According to r²SCAN+D4, cotunnite-type CaF₂ has an energy relative to the fluorite structure of 31.61 meV/atom.
At the RPA@r²SCAN level, Ni2In-type SrF₂ shows an energy relative to the fluorite structure of 149.2 meV/atom.